DFT results

* Hf4Zr4N [P3m1, no. 156]: PBE ΔEf -0.4 eV/atom